First-principles data

According to LDA, Fe7W in Im-3m, #229 has a calculated band gap of 0.00 eV.